Computed values

When Sb replacing Pt in tetragonal diplatinum silicide (I4/mmm, tetragonal) (25% Sb) is calculated with r2SCAN+SOC, the near-Fermi-level density of states (DOS, window half-width ≈ 0.4 eV) is 0.400 states/eV per atom.
When tetragonal Ga₆IrCa (P4/mmm, tetragonal) is calculated with DFT-LDA, the near-Fermi-level density of states (DOS, window half-width ≈ 0.4 eV) is 0.331 states/eV per atom.